With rev-vdW-DF2, we obtain for TaCl2 on Si-terminated TaSi2(10-12) a shortest interfacial Ta–Si bond, adsorbate Ta to surface Si of 2.56 Å, a nearest-neighbor distance from adsorbate Ta to surface Ta of 3.03 Å, a shortest interfacial Cl–Ta bond, adsorbate Cl to surface Ta of 2.63 Å and a longest intra-adsorbate Ta-Cl bond length of 2.52 Å.
Calculations on TaCl5 on an initially clean (010) face of NiSi, orthorhombic Pnma cell, shortest axis b (undissociated, 0.89 molecules/nm²) with r2SCAN+rVV10 (remark: the thin slab distorts; the surface is metastable, as it has a lower form; at best metastable, as a reacted form is lower in r2SCAN+rVV10) yield a closest bonding distance of adsorbate Ta to surface Si of 3.10 Å, a closest bonding distance of adsorbate Ta to surface Ni of 2.56 Å, a closest bonding distance of adsorbate Cl to surface Ni of 2.25 Å, a closest bonding distance of adsorbate Cl to surface Si of 2.18 Å and a largest-magnitude change in Ta-Cl bond length on adsorption (signed) of 0.306 Å.